Relaxed structures from a DFT study of Al on C's site next to S on C's site in C (Fd-3m)

They can include metastable forms and reference structures, such as a clean host or a free molecule. Learned potentials proposed many of the starting structures, and made any amorphous part.

A periodic cell (AlC254S, charge +1), relaxed in r2SCAN:
256
Lattice="-7.1201 7.1201 7.1201 7.1201 -7.1201 7.1201 7.1201 7.1201 -7.1201" pbc="T T T"
C 6.226 6.228 -6.227
C 7.116 5.342 -5.339
C 5.338 7.12 -5.337
C 6.226 4.45 -4.45
C 4.451 6.231 -4.449
C 3.563 3.561 -3.561
C 7.113 3.56 -3.56
C 5.339 5.34 -3.562
C 3.565 7.126 -3.56
C 2.677 2.674 -2.669
C 4.451 4.448 -2.674
C 7.998 4.453 -2.668
C 2.682 6.241 -2.673
C 6.228 6.23 -2.674
C 4.452 8.012 -2.674
C 9.749 2.666 -2.634
C 3.562 1.78 -1.78
C 7.112 1.779 -1.778
C 1.797 3.571 -1.775
C 5.339 3.554 -1.786
C 8.877 3.564 -1.762
C 3.564 5.34 -1.786
C 7.115 5.338 -1.784
C 5.34 7.118 -1.787
C 3.558 8.9 -1.786
C 10.622 1.763 -1.727
C 2.672 0.893 -0.888
C 6.225 0.891 -0.89
C 0.926 2.68 -0.853
C 4.45 2.668 -0.891
C 7.995 2.667 -0.879
C 6.226 4.437 -0.901
C 2.678 4.453 -0.888
C 0.892 6.239 -0.887
C 4.452 6.219 -0.904
C 2.666 8.008 -0.901
C 9.747 0.89 -0.848
C -0.002 0 0.003
C 3.56 0.003 -0.002
C 7.115 0.004 0.002
C 10.668 -0.006 0.018
C 1.797 1.784 0.018
C 5.337 1.78 0
C 8.876 1.777 0.024
C 0.004 3.571 0.018
C 3.563 3.558 0.002
C 7.113 3.555 0
C 1.779 5.339 0
C 5.341 5.316 -0.023
C 3.555 7.102 -0.022
C 1.759 8.897 -0.02
C 6.228 6.188 0.848
C 4.452 7.974 0.85
C 2.666 -0.885 0.887
C 6.23 -0.879 0.887
C 9.786 -0.892 0.899
C 0.891 0.893 0.894
C 4.449 0.892 0.89
C 7.998 0.893 0.903
C 11.565 0.889 0.898
C -0.89 2.674 0.898
C 2.678 2.669 0.899
C 6.225 2.668 0.892
C 9.785 2.669 0.898
C 4.45 4.442 0.886
C 8.011 4.441 0.887
C 0.891 4.453 0.899
C -0.894 6.241 0.903
C 2.666 6.222 0.887
C 0.878 8.008 0.887
C 2.636 9.786 0.858
C 0.883 11.573 0.887
C 5.356 7.067 1.723
C 3.469 8.818 1.69
C 3.559 -1.767 1.78
C 7.137 -1.758 1.776
C 10.681 -1.782 1.784
C 1.777 0.003 1.781
C 5.339 0.006 1.78
C 8.899 0.006 1.785
C -0.001 1.78 1.783
C 3.563 1.781 1.784
C 7.113 1.78 1.786
C 10.678 1.781 1.784
C -1.782 3.561 1.784
C 1.78 3.558 1.784
C 5.338 3.556 1.779
C 8.901 3.556 1.782
C -0.007 5.34 1.785
C 3.556 5.331 1.777
C 7.124 5.322 1.769
C -1.781 7.126 1.786
C 1.757 7.102 1.776
C -0.007 8.9 1.78
C -1.782 10.676 1.784
C 1.766 10.68 1.78
C 9.797 -2.666 2.671
C 2.636 -2.638 2.674
C 6.265 -2.63 2.674
C 0.88 -0.881 2.67
C 4.449 -0.88 2.67
C 8.02 -0.876 2.673
C -0.892 0.891 2.67
C 2.669 0.892 2.67
C 6.227 0.894 2.673
C 9.791 0.894 2.672
C -2.67 2.669 2.672
C 0.888 2.668 2.671
C 4.45 2.668 2.671
C 8.008 2.669 2.672
C -0.895 4.448 2.672
C 2.664 4.442 2.671
C 6.23 4.442 2.666
C -2.67 6.231 2.672
C 0.875 6.219 2.673
C 4.445 6.215 2.666
C -0.895 8.012 2.673
C 2.629 7.974 2.674
C -2.669 9.789 2.671
C 0.878 9.79 2.67
C 3.469 -3.47 3.642
C 7.172 -3.503 3.577
C 1.759 -1.76 3.563
C 5.342 -1.761 3.563
C 8.923 -1.757 3.563
C -0.005 0.004 3.558
C 3.558 0.006 3.56
C 7.121 0.007 3.561
C -1.781 1.78 3.559
C 1.779 1.78 3.558
C 5.339 1.781 3.56
C 8.899 1.782 3.56
C -3.557 3.556 3.559
C -0.007 3.554 3.56
C 3.558 3.556 3.559
C 7.119 3.557 3.56
C -1.783 5.34 3.56
C 1.756 5.316 3.563
C 5.334 5.328 3.555
C -3.558 7.12 3.56
C -0.009 7.118 3.561
C 3.502 7.067 3.577
C -1.782 8.9 3.56
C 1.76 8.897 3.563
C 8.051 -2.628 4.45
C 0.889 0.891 4.446
C 4.452 0.894 4.448
C 8.009 0.894 4.449
C -0.893 2.667 4.446
C 2.671 2.668 4.446
C 6.228 2.67 4.449
C 9.789 2.67 4.448
C -2.671 4.45 4.448
C 0.877 4.437 4.447
C 8.011 4.446 4.447
C -4.448 6.228 4.447
C -0.895 6.23 4.449
C 2.627 6.188 4.45
C 6.222 6.21 4.443
C -2.671 8.011 4.449
C -0.895 9.787 4.448
C 4.452 -2.63 4.486
C 2.666 -0.879 4.452
C 6.235 -0.878 4.456
C 4.445 4.442 4.451
C 0.876 8.004 4.456
C 6.367 -4.244 4.588
C 4.243 7.872 4.588
C 7.128 -1.761 5.349
C 1.781 0.004 5.336
C 5.34 0.007 5.342
C 8.901 0.004 5.336
C 0.001 1.779 5.333
C 3.565 1.78 5.334
C 7.115 1.782 5.336
C -1.781 3.56 5.334
C 1.779 3.555 5.334
C 5.338 3.557 5.34
C 8.897 3.559 5.337
C -3.56 5.342 5.337
C -0.005 5.338 5.336
C 3.548 5.322 5.346
C 7.119 5.337 5.34
C -5.339 7.12 5.34
C -1.783 7.124 5.336
C 1.76 7.111 5.349
C 7.168 -5.293 5.389
C 5.356 -3.503 5.393
C 3.555 -1.758 5.358
C 5.292 7.071 5.389
C 4.445 -4.446 6.245
C 2.666 -2.667 6.238
C 0.892 -0.894 6.221
C 4.452 -0.876 6.241
C -0.885 0.884 6.218
C 2.682 0.893 6.219
C 6.228 0.894 6.23
C -2.671 2.67 6.22
C 0.9 2.667 6.216
C 4.451 2.669 6.229
C 8 2.67 6.221
C 2.666 4.441 6.232
C 6.226 4.446 6.232
C -4.454 4.453 6.225
C -0.89 4.453 6.219
C -2.671 6.239 6.221
C 0.88 6.227 6.234
C 6.222 -6.223 6.25
C 6.228 -2.628 6.272
C 4.438 6.193 6.267
C 5.334 -5.335 7.132
C 3.556 -3.557 7.129
C 1.779 -1.78 7.121
C 5.341 -1.757 7.144
C 0.008 -0.009 7.101
C 3.564 0.006 7.12
C 7.115 0.004 7.122
C -1.778 1.777 7.101
C 1.803 1.777 7.097
C 5.339 1.782 7.12
C -3.561 3.56 7.107
C 0.017 3.564 7.098
C 3.561 3.556 7.122
C 7.116 3.559 7.118
C -5.343 5.342 7.118
C 1.78 5.34 7.12
C 5.335 5.322 7.138
C -1.778 5.36 7.1
C 4.45 -2.666 8.018
C 2.678 -0.892 8.007
C 0.931 0.89 7.968
C 4.451 0.894 8.012
C -0.855 2.666 7.97
C 2.677 2.669 8.006
C 6.226 2.67 8.01
C 4.45 4.441 8.02
C -2.667 4.482 7.978
C 0.897 4.453 8.007
C 0.052 1.763 8.843
C -1.699 3.65 8.81
C 3.563 -1.782 8.902
C 1.797 -0.006 8.889
C 3.563 1.781 8.899
C 1.788 3.563 8.897
C -0.753 0.752 9.584
C 2.678 -2.68 9.791
C 0.926 -0.927 9.78
C 2.677 0.889 9.786
S -2.652 2.65 9.81
C 0.904 2.674 9.786
C 0.048 -0.049 10.633
C 1.797 -1.798 10.676
C 1.791 1.785 10.675
Al -1.459 1.458 11.002
C 0.909 0.897 11.563
C 0.886 -0.887 13.347

A periodic cell (AlC254S, net moment 1 μB), relaxed in r2SCAN:
256
Lattice="-7.1201 7.1201 7.1201 7.1201 -7.1201 7.1201 7.1201 7.1201 -7.1201" pbc="T T T"
C 7.114 5.343 -5.34
C 5.339 7.122 -5.338
C 6.225 4.451 -4.45
C 4.453 6.234 -4.448
C 3.564 3.561 -3.561
C 5.339 5.342 -3.56
C 3.568 7.129 -3.557
C 2.678 2.673 -2.669
C 9.76 2.661 -2.661
C 4.451 4.448 -2.673
C 7.999 4.453 -2.673
C 2.684 6.242 -2.671
C 6.227 6.233 -2.67
C 4.452 8.014 -2.667
C 2.671 9.79 -2.667
C 3.562 1.781 -1.781
C 7.111 1.779 -1.78
C 1.798 3.569 -1.775
C 5.339 3.555 -1.786
C 8.884 3.56 -1.777
C 3.564 5.338 -1.785
C 7.116 5.339 -1.784
C 5.338 7.121 -1.778
C 3.558 8.9 -1.776
C 1.779 10.677 -1.777
C 10.63 1.759 -1.743
C 2.673 0.893 -0.889
C 6.227 0.895 -0.891
C 9.753 0.892 -0.857
C 0.923 2.673 -0.858
C 4.45 2.669 -0.891
C 8 2.668 -0.886
C 2.677 4.449 -0.888
C 6.227 4.438 -0.901
C 0.889 6.235 -0.887
C 4.448 6.216 -0.901
C 2.66 8.004 -0.898
C 3.561 0.007 -0.003
C 7.121 0.012 0
C 10.674 -0.003 0.012
C 1.796 1.784 0.016
C 5.339 1.782 0
C 8.882 1.781 0.017
C 0.002 3.565 0.012
C 3.562 3.557 0.002
C 7.117 3.556 -0.003
C 1.774 5.331 0
C 5.341 5.317 -0.02
C 3.547 7.092 -0.019
C 1.741 8.89 -0.025
C 2.668 -0.881 0.888
C 6.244 -0.864 0.886
C 9.794 -0.885 0.896
C 13.346 -0.891 0.892
C 0.89 0.893 0.892
C 4.451 0.896 0.89
C 8.006 0.9 0.899
C 11.568 0.891 0.894
C -0.892 2.671 0.894
C 2.677 2.668 0.899
C 6.228 2.67 0.89
C 9.788 2.67 0.893
C 0.884 4.445 0.896
C 4.449 4.441 0.887
C 8.013 4.442 0.885
C 2.653 6.209 0.888
C 6.225 6.191 0.855
C 0.862 7.995 0.886
C 4.421 7.964 0.868
C 2.605 9.757 0.861
C 0.88 11.571 0.888
C 5.35 7.068 1.735
C 3.362 8.739 1.703
C 3.565 -1.757 1.778
C 10.685 -1.778 1.783
C 7.169 -1.726 1.781
C 1.776 0.005 1.78
C 5.345 0.013 1.779
C 8.913 0.019 1.785
C -0.003 1.779 1.782
C 3.563 1.782 1.784
C 7.118 1.784 1.785
C 10.683 1.784 1.783
C 1.777 3.554 1.783
C 5.34 3.556 1.779
C 8.903 3.557 1.781
C -0.02 5.326 1.785
C 3.552 5.326 1.778
C 7.126 5.322 1.771
C -1.786 7.121 1.785
C 1.725 7.07 1.781
C -0.015 8.894 1.779
C -1.783 10.676 1.784
C 1.756 10.674 1.778
C 9.801 -2.663 2.671
C 2.632 -2.634 2.667
C 6.304 -2.586 2.671
C 0.877 -0.878 2.67
C 4.454 -0.872 2.67
C 8.04 -0.856 2.671
C -0.894 0.892 2.672
C 2.668 0.893 2.67
C 6.232 0.899 2.672
C 9.799 0.901 2.672
C -2.669 2.668 2.673
C 0.885 2.666 2.672
C 4.45 2.669 2.671
C 8.012 2.671 2.672
C -0.902 4.44 2.672
C 2.661 4.438 2.671
C 6.231 4.442 2.667
C -2.673 6.227 2.672
C 0.855 6.199 2.671
C 4.44 6.21 2.669
C 2.584 7.934 2.671
C -0.901 8.007 2.672
C -2.67 9.788 2.671
C 0.871 9.784 2.67
C 3.476 -3.478 3.597
C 7.182 -3.497 3.578
C 1.756 -1.757 3.556
C 8.929 -1.752 3.563
C 5.355 -1.75 3.559
C -0.007 0.006 3.56
C 3.559 0.008 3.559
C 7.128 0.015 3.56
C -1.781 1.78 3.563
C 1.777 1.78 3.56
C 5.34 1.783 3.559
C 8.903 1.784 3.562
C -3.556 3.554 3.562
C -0.011 3.551 3.563
C 3.558 3.554 3.559
C 7.121 3.558 3.56
C -1.786 5.336 3.562
C 1.751 5.31 3.563
C 5.336 5.328 3.557
C -3.559 7.118 3.56
C -0.016 7.111 3.56
C 3.496 7.057 3.578
C -1.784 8.899 3.559
C 1.748 8.884 3.559
C -0.01 10.68 3.559
C 2.666 -0.881 4.447
C 4.451 0.895 4.448
C 8.01 0.897 4.449
C 2.671 2.668 4.447
C 6.227 2.67 4.447
C 0.876 4.435 4.449
C -0.898 6.228 4.449
C 6.226 6.213 4.443
C -2.671 8.012 4.447
C -0.896 9.788 4.448
C 4.458 -2.641 4.459
C 8.056 -2.627 4.45
C 6.237 -0.872 4.455
C 0.886 0.891 4.45
C -0.895 2.667 4.453
C -2.671 4.448 4.453
C 4.446 4.441 4.451
C 8.014 4.445 4.45
C -4.446 6.225 4.45
C 2.626 6.183 4.45
C 0.871 8.001 4.455
C 6.376 -4.264 4.582
C 4.262 7.863 4.582
C 3.558 -1.766 5.343
C 7.128 -1.762 5.346
C 1.78 0.003 5.336
C 5.34 0.008 5.34
C 8.9 0.003 5.337
C -0.002 1.781 5.342
C 3.564 1.78 5.334
C 7.111 1.782 5.334
C -1.781 3.561 5.344
C 1.781 3.554 5.335
C 5.338 3.557 5.339
C -3.558 5.34 5.343
C -0.004 5.339 5.337
C 3.55 5.321 5.345
C 7.119 5.336 5.339
C -5.338 7.12 5.339
C -1.783 7.128 5.334
C 1.761 7.111 5.346
C 7.165 -5.303 5.377
C 5.36 -3.511 5.377
C 5.302 7.074 5.377
C 6.224 -6.225 6.238
C 4.447 -4.449 6.234
C 2.669 -2.67 6.228
C 0.891 -0.892 6.223
C 4.451 -0.881 6.234
C -0.892 0.891 6.236
C 2.68 0.892 6.219
C 6.224 0.892 6.229
C -2.672 2.671 6.237
C 0.903 2.671 6.219
C 4.45 2.669 6.229
C 7.992 2.666 6.219
C -4.45 4.448 6.239
C 2.669 4.442 6.232
C 6.226 4.446 6.232
C -0.885 4.459 6.222
C -2.667 6.247 6.219
C 0.883 6.23 6.233
C 6.226 -2.634 6.263
C 4.445 6.195 6.262
C 7.118 -7.119 7.12
C 5.337 -5.338 7.123
C 3.558 -3.56 7.121
C 1.781 -1.782 7.117
C 5.338 -1.763 7.137
C 0.004 -0.006 7.109
C 3.563 0.002 7.117
C 7.106 -0.003 7.12
C -1.792 1.79 7.134
C 1.802 1.778 7.1
C 5.337 1.78 7.12
C -3.553 3.552 7.132
C 0.027 3.572 7.102
C 3.562 3.557 7.122
C 7.112 3.558 7.117
C -5.342 5.341 7.122
C 1.787 5.345 7.12
C 5.335 5.323 7.136
C -1.771 5.378 7.095
C 4.448 -2.67 8.013
C 2.677 -0.894 8.005
C 6.218 -0.887 8.019
C 0.928 0.894 7.975
C 4.449 0.89 8.01
C -0.845 2.698 7.988
C 2.678 2.669 8.007
C 6.223 2.668 8.01
C 4.451 4.442 8.019
C -2.638 4.514 7.981
C 0.91 4.466 8.008
C -1.62 3.756 8.823
C 5.335 -3.564 8.903
C 3.562 -1.785 8.901
C 1.797 -0.007 8.891
C 0.051 1.769 8.855
C 3.563 1.779 8.899
C 1.793 3.567 8.898
C -0.739 0.738 9.607
S -2.698 2.697 9.631
C 2.68 -2.682 9.792
C 0.928 -0.93 9.786
C 2.677 0.887 9.787
C 0.909 2.678 9.789
C 0.049 -0.05 10.64
C 1.8 -1.801 10.677
C 1.791 1.783 10.677
Al -1.58 1.579 10.869
C 0.905 0.893 11.563
C 0.887 -0.889 13.348

A periodic cell (AlC254S, charge -1), relaxed in r2SCAN:
256
Lattice="-7.1201 7.1201 7.1201 7.1201 -7.1201 7.1201 7.1201 7.1201 -7.1201" pbc="T T T"
C 7.114 5.342 -5.341
C 5.34 7.124 -5.339
C 6.225 4.451 -4.45
C 4.455 6.236 -4.447
C 3.565 3.562 -3.562
C 5.34 5.344 -3.558
C 3.571 7.132 -3.554
C 2.677 2.673 -2.67
C 4.451 4.448 -2.673
C 8.002 4.452 -2.678
C 2.685 6.243 -2.67
C 6.227 6.235 -2.666
C 4.452 8.015 -2.66
C 2.672 9.791 -2.66
C 3.561 1.782 -1.781
C 7.11 1.78 -1.781
C 10.636 1.756 -1.755
C 1.798 3.568 -1.775
C 5.339 3.555 -1.786
C 8.891 3.557 -1.788
C 3.564 5.337 -1.784
C 7.117 5.339 -1.784
C 5.336 7.124 -1.769
C 3.557 8.9 -1.765
C 1.779 10.676 -1.771
C 2.672 0.894 -0.889
C 6.229 0.899 -0.892
C 9.758 0.894 -0.864
C 0.918 2.67 -0.865
C 4.45 2.67 -0.891
C 8.004 2.67 -0.892
C 2.675 4.446 -0.888
C 6.228 4.44 -0.901
C 4.444 6.214 -0.898
C 2.653 7.999 -0.895
C 3.562 0.009 -0.003
C 7.129 0.022 0
C 10.679 0.001 0.008
C 1.792 1.783 0.013
C 5.34 1.785 -0.001
C 8.888 1.785 0.013
C -0.002 3.56 0.008
C 3.561 3.556 0.002
C 7.119 3.557 -0.005
C 1.768 5.324 0
C 5.34 5.318 -0.018
C 3.537 7.083 -0.015
C 1.721 8.878 -0.029
C 2.672 -0.88 0.889
C 9.801 -0.878 0.894
C 13.347 -0.89 0.891
C 6.259 -0.847 0.885
C 0.889 0.892 0.891
C 4.452 0.899 0.89
C 8.014 0.908 0.897
C 11.571 0.893 0.891
C 2.674 2.666 0.897
C 6.231 2.672 0.889
C 9.791 2.673 0.89
C 0.877 4.438 0.894
C 4.448 4.44 0.887
C 8.013 4.443 0.884
C 2.641 6.197 0.889
C 6.221 6.194 0.86
C 0.846 7.98 0.885
C 4.39 7.951 0.881
C 2.574 9.721 0.859
C 0.879 11.567 0.889
C 5.342 7.07 1.744
C 3.288 8.676 1.71
C 3.576 -1.752 1.775
C 10.688 -1.774 1.783
C 7.195 -1.7 1.786
C 1.777 0.005 1.779
C 5.352 0.02 1.778
C 8.925 0.031 1.785
C -0.005 1.778 1.781
C 3.562 1.783 1.783
C 7.122 1.789 1.784
C 10.687 1.787 1.783
C 1.773 3.551 1.783
C 5.34 3.557 1.779
C 8.905 3.558 1.78
C -0.032 5.314 1.785
C 3.547 5.322 1.779
C 7.125 5.324 1.772
C 1.699 7.044 1.786
C -0.021 8.887 1.778
C -1.784 10.677 1.783
C 1.75 10.663 1.775
C 9.804 -2.66 2.671
C 2.639 -2.64 2.659
C 6.338 -2.553 2.673
C 0.878 -0.879 2.669
C 4.461 -0.868 2.669
C 8.057 -0.84 2.67
C -0.894 0.893 2.674
C 2.668 0.893 2.67
C 6.235 0.904 2.671
C 9.805 0.907 2.673
C -2.669 2.668 2.675
C 0.882 2.664 2.673
C 4.45 2.669 2.669
C 8.014 2.674 2.672
C -0.909 4.434 2.673
C 2.658 4.435 2.671
C 6.232 4.443 2.668
C 0.839 6.182 2.67
C 4.436 6.207 2.672
C 2.552 7.901 2.673
C -0.905 8.004 2.671
C -2.67 9.789 2.669
C 0.867 9.778 2.669
C 1.759 -1.76 3.549
C 3.495 -3.496 3.565
C 7.188 -3.492 3.579
C 5.367 -1.742 3.557
C 8.934 -1.749 3.563
C -0.008 0.006 3.562
C 3.561 0.009 3.557
C 7.133 0.021 3.56
C -1.782 1.781 3.568
C 1.775 1.779 3.562
C 5.34 1.785 3.558
C 8.906 1.788 3.565
C -0.013 3.548 3.566
C -3.556 3.554 3.567
C 3.557 3.554 3.559
C 7.122 3.559 3.561
C -1.789 5.333 3.565
C 1.747 5.305 3.563
C 5.335 5.328 3.558
C -3.56 7.117 3.561
C -0.022 7.106 3.56
C 3.491 7.051 3.579
C -1.786 8.899 3.558
C 1.741 8.872 3.557
C -0.01 10.678 3.557
C 4.464 -2.652 4.44
C 2.667 -0.883 4.442
C 4.451 0.896 4.447
C 2.67 2.668 4.447
C 6.225 2.67 4.446
C 0.876 4.433 4.45
C 6.227 6.218 4.442
C -2.671 8.014 4.446
C -0.897 9.788 4.447
C 2.651 9.775 4.44
C 8.058 -2.628 4.452
C 6.24 -0.867 4.455
C 0.884 0.892 4.454
C 8.011 0.899 4.45
C -0.897 2.667 4.46
C -2.672 4.447 4.46
C 4.446 4.441 4.45
C 8.015 4.445 4.453
C -4.446 6.224 4.453
C -0.9 6.228 4.45
C 2.627 6.181 4.452
C 0.866 7.999 4.455
C 6.371 -4.283 4.566
C 4.282 7.868 4.566
C 3.562 -1.772 5.332
C 7.128 -1.763 5.345
C 1.78 0.002 5.336
C 5.339 0.009 5.339
C 8.898 0.001 5.337
C 3.564 1.78 5.334
C 7.107 1.783 5.332
C 1.782 3.555 5.336
C 5.337 3.558 5.339
C -3.557 5.34 5.349
C -0.002 5.341 5.337
C 3.551 5.321 5.345
C 7.119 5.337 5.339
C -5.339 7.12 5.339
C -1.784 7.132 5.332
C 1.762 7.111 5.345
C 7.157 -5.309 5.365
C 5.363 -3.518 5.365
C -0.005 1.783 5.351
C -1.781 3.562 5.355
C 5.308 7.082 5.365
C 6.224 -6.226 6.228
C 4.449 -4.45 6.226
C 2.671 -2.672 6.22
C 0.89 -0.891 6.224
C 4.449 -0.885 6.228
C 8.005 -0.889 6.233
C 2.679 0.891 6.219
C 6.22 0.89 6.228
C 0.905 2.675 6.222
C 4.449 2.669 6.229
C 7.984 2.662 6.217
C -4.446 4.445 6.249
C 2.673 4.444 6.232
C 6.225 4.447 6.231
C -0.88 4.466 6.225
C 0.888 6.234 6.233
C -2.663 6.255 6.217
C 6.225 -2.639 6.256
C -0.898 0.896 6.252
C -2.674 2.673 6.256
C 4.449 6.201 6.255
C 7.117 -7.118 7.117
C 5.338 -5.339 7.118
C 3.56 -3.561 7.115
C 1.781 -1.783 7.114
C 5.334 -1.769 7.133
C 0.001 -0.003 7.114
C 3.562 -0.001 7.115
C 7.097 -0.01 7.12
C 1.801 1.779 7.102
C 5.334 1.779 7.119
C 0.036 3.582 7.105
C 3.563 3.558 7.122
C 7.109 3.557 7.117
C -5.34 5.339 7.125
C 5.336 5.326 7.133
C -1.759 5.398 7.091
C 1.795 5.351 7.12
C -1.805 1.804 7.165
C -3.545 3.544 7.159
C 6.226 -4.452 8.011
C 4.446 -2.673 8.01
C 2.676 -0.895 8.005
C 6.21 -0.896 8.017
C 0.925 0.898 7.98
C 4.447 0.888 8.009
C -0.832 2.729 8.001
C 2.679 2.671 8.007
C 6.22 2.666 8.01
C 4.452 4.445 8.017
C -2.602 4.545 7.98
C 0.922 4.478 8.009
C -1.557 3.831 8.83
C 5.332 -3.568 8.903
C 3.56 -1.786 8.9
C 1.794 -0.006 8.892
C 5.33 -0.004 8.904
C 0.049 1.777 8.864
C 3.562 1.779 8.899
C 1.797 3.571 8.899
S -2.75 2.748 9.448
C -0.743 0.742 9.627
C 2.68 -2.681 9.794
C 0.926 -0.927 9.789
C 4.445 -0.895 9.792
C 2.676 0.887 9.788
C 0.912 2.683 9.792
C 0.043 -0.044 10.644
C 1.799 -1.8 10.679
C 1.79 1.784 10.678
Al -1.687 1.686 10.75
C 0.901 0.892 11.562
C 0.888 -0.89 13.349
